First-principles data

DD-r2SCAN predicts that a complex of H in an interstitial position and a Si-on-In substitution (H_i–Si_In) in bixbyite In2O3 (ground-state configuration in each charge state) (remark: not checked against measurements) has a relaxation volume in charge state +2 with the Fermi level at the valence band maximum of -4.6 Å³, a charge-state +2 relaxation volume, Fermi level pinned to the conduction band edge of 6.8 Å³, a minimum dE_f/dε over defect orientations for biaxial tensile strain in the (001) plane, q = +2, EF at the VBM of -1 meV/%, a largest (most positive) strain derivative of the formation energy among defect orientations, (001) biaxial tension, charge state +2, Fermi level at the valence band maximum of 82 meV/%, a dE_f/dε for uniaxial stress ∥ [110] (ε > 0 in tension, q = +2, EF = E_VBM, min. over orientations) of -33 meV/% and an upper limit over orientations of the formation energy vs. tensile strain slope, uniaxial stress along [110], charge +2, Fermi energy at the valence band edge of 48 meV/%.
r2SCAN predicts that a C-on-As substitution (C_As) in GaAs (gallium arsenide) (ground-state configuration in each charge state) has a relaxation volume in charge state -1 with the Fermi level at the valence band maximum of -27.5 Å³, a charge-state -1 relaxation volume, Fermi level pinned to the conduction band edge of -45.2 Å³, a linear strain dependence of the formation energy under in-plane biaxial tension on (001), defect charge -1, Fermi level pinned at the valence band edge of 142 meV/% and a slope of defect formation energy vs. tensile strain, uniaxial stress along [110], charge -1, Fermi level at the valence band edge of 70 meV/%.
DD-r2SCAN gives a complex of a vacancy on the Zn sublattice and a W-on-In substitution (V_Zn–W_In) in InGaZnO4 (indium gallium zinc oxide) (P2/m) (cation-ordered cell, minimum-energy defect configuration for every charge state) (remark: not checked against measurements) a relaxation volume in charge state +1 with the Fermi level at the valence band maximum of -3.2 Å³, a charge-state +1 relaxation volume, Fermi level pinned to the conduction band edge of 0.5 Å³, a linear strain dependence of the formation energy under in-plane biaxial tension on (001), defect charge +1, Fermi level pinned at the valence band edge of 95 meV/% and a slope of defect formation energy vs. tensile strain, uniaxial stress along [100], charge +1, Fermi level at the valence band edge of -16 meV/%.
DD-r2SCAN gives a complex of a native N interstitial and a B-on-Ga substitution (N_i–B_Ga) in GaN (gallium nitride) (ground-state configuration in each charge state) (remark: not checked against measurements) a relaxation volume in charge state -1 with the Fermi level at the valence band maximum of -0.9 Å³, a charge-state -1 relaxation volume, Fermi level pinned to the conduction band edge of -6.9 Å³, a linear strain dependence of the formation energy under in-plane biaxial tension on (001), defect charge -1, Fermi level pinned at the valence band edge of -44 meV/%, a dE_f/dε for uniaxial stress ∥ [100] (ε > 0 in tension, q = -1, EF = E_VBM, min. over orientations) of -76 meV/% and an upper limit over orientations of the formation energy vs. tensile strain slope, uniaxial stress along [100], charge -1, Fermi energy at the valence band edge of 108 meV/%.